Simulation summary

Formula; Case; Method; Remark; Result
gaseous FeCl(CO)2; name: dicarbonylchloroiron; PBE0-D3(BJ)//ωB97X-D3(BJ); a ground state's spin is unsure; Eel(doublet) − Eel(quartet) 0.35 eV
Pb at the Σ5 (210)[001] symmetric tilt grain boundary in fcc Cu; one solute atom per 0.86 nm²; r2SCAN; this method missed its lab check; impurity segregation energy from substitutional solution in bulk copper, energetically most favourable site (negative if bound) -1.19 eV